Task: estimate the r²SCAN+rVV10 result for a free-standing (001) slab of tetragonal (P42/nmc) ZrO2 with 6 cation layers (indexed on a 3.6 × 3.6 × 5.2 Å cell, with 1 NH3 taken up on each face per 26 Å² cell) (remark: not checked against measurements; the film left that phase as it relaxed, and what it became depends on the search; the bare film is only metastable).
Answer: energy change from the bare film (per NH3 taken up, negative if favorable) -1.394 eV

Task: estimate the LDA on r²SCAN+rVV10 geometries result for a vacuum-separated HfO2 (010) slab containing 6 cation planes and constructed from the antipolar orthorhombic structure (space group Pbca) (indexed on a 10.0 × 5.2 × 5.0 Å cell, with 2 × (O replaced by 2 F) on each face per 50 Å² cell) (remark: not checked against measurements; the bare film is only metastable).
Answer: energy change from the bare film (per O replaced by 2 F, taking up HF and giving off H2O, negative if favorable) -3.082 eV